Simulation summary

Compound; Space group; Functional; Remark; top zone-centre optical mode [1/cm]
Cr2AsTe6; P-31m; SevenNet-l3i5 (machine-learned potential); "doubtful: it relaxed to a cell whose proportions differ from the given one's by over 8%; without LO-TO splitting"; 212
HfTaAl; P63/mmc; PET-OMAD-S (machine-learned potential); without LO-TO splitting; 324